Simulation summary

polar o-ZrO2 co-doped with cation-site Y (3.12%) and anion-site H (1.56%), unstressed, disorder represented by a single Zr31YO63H quasirandom cell / r²SCAN+rVV10 / effective coordination number of hydrogen 3.0 / average bond length of H 2.156 Å